Simulation summary

[HSE03] cubic Au7Co in Fm-3m, #225 (remark: not the ground state): theoretical band gap = 0.00 eV